Simulation summary

optB88-vdW//rev-vdW-DF2 predicts that the reaction CH3CH* + O* → CH3C* + OH* on the Ru(10-11) surface (remark: the same calculation in rev-vdW-DF2 missed its lab check) has an E_TS − E_IS, with the reactants adsorbed separately as the initial state of 1.00 eV.

RPBE//rev-vdW-DF2 gives the surface reaction H2(ads) + Cl(ads) → HCl(ads) + H(ads) on Mo(110) bearing 8.9 preadsorbed Cl per nm² (surface cell area 1.12 nm²) (remark: the barrier may be too high, as the path starts above the reactants' lowest state; the layer rearranges into a higher form than its reference, and a lower one may exist) an E_TS − E_IS, with the reactants adsorbed separately as the initial state of 0.86 eV.